crystal & symmetry & method & formation energy from the elements [eV atom⁻¹] \\
\hline
Nb$_{2}$VMoC$_{4}$ & R3m & hybrid DFT (HSE06) & -0.42 \\